{"formula": "Ti3AuH3", "sg": "Pm-3n, no. 223", "case": "substitutional W impurity at the Ti site, 1 in 12", "xc": "r²SCAN+D3(BJ)-ATM", "substitution energy [eV]": 1.74}